HfZr2Rh3 intermetallic, slab cut parallel to the (001) plane, about 15 Å thick, orientation given in the ordered crystal's axes, with cobalt in place of the outermost rhodium
functional: GGA-PBEsol
mean nearest-neighbour distance: 2.651 Å
thickness between the outermost atoms: 12.18 Å
first-neighbor distance from a substitutional site to the film's host atoms: 2.544 Å

ordered Hg0.75Zn0.25Te(100) surface (space group I-42m), slab thickness = 6.4 Å
functional: r2SCAN+D3(BJ)-ATM
remark: doubtful: the cells may differ in a second way, such as a distortion that only some of them made, so their differences needn't come from the stated change
ionization potential: 5.61 eV